First-principles data

Task: estimate the r2SCAN result for an In atom (neighbours O at 2.06, 2.07, 2.09 and 2.09 Å; nearest metal In at 3.40 Å; 3.56 Å from the defect) at an O vacancy holding one H (charge 0; as H on metal; the missing O was bonded to 2 In, 1 Ga and 1 Zn; nearest metals In at 2.1 Å, Zn at 2.2 Å, In at 2.3 Å, Ga at 3.2 Å and Ga at 3.4 Å) in a-InGaZnO4 model prepared by cooling at 270 K/ps (remark: not checked against measurements; a learned potential made the glass; it may ionize in a larger cell; this method's Ga and In couplings were 30 to 70% too small in two measured radicals; the isotropic part lacks core polarization; this form is never the stable one in HSE06).
Answer: isotropic ¹¹⁵In HFCC 101 MHz, smallest-magnitude principal value of the ¹¹⁵In hyperfine tensor 100 MHz, ¹¹⁵In A-tensor principal value (middle by absolute value) 101 MHz and largest-magnitude principal value of the ¹¹⁵In hyperfine tensor 103 MHz